Simulation summary

1. polar orthorhombic ZrO₂ (space group Pca2_1) with 6.25% of the cations replaced by Gd and 6.25% by Ta, zero stress, one Zr₂₈Gd₂Ta₂O₆₄ SQS supercell, coherent switching, oxygen moving across the cation planes, Pbcm pathway: r²SCAN+rVV10 (remark: this method missed its lab check; real films switch at far lower fields) intrinsic coercive field from max. dE/dP along the path, forward switching 13.6 MV/cm, E_c (intrinsic, max. path slope, backward) 13.7 MV/cm
2. wurtzite GaN co-doped with Zn (4.17% of cation sites) and Nb (2.08% of cation sites), stress-free, one Ga₄₅Zn₂NbN₄₈ SQS, homogeneous ferroelectric reversal along the path through the layered-hexagonal nonpolar reference: DFT-r2SCAN (remark: the same calculation in r2SCAN+rVV10 missed its lab check; real films switch at far lower fields) intrinsic coercive field from max. dE/dP along the path, forward switching 35.2 MV/cm, E_c (intrinsic, max. path slope, backward) 35.2 MV/cm